Task: estimate the r²SCAN result for monoclinic NiMnAs4 (space group P2/m).
Answer: volume dependence of the magnetic moment, ∂ln m/∂ln V 2.07 and hydrostatic bulk modulus 74.6 GPa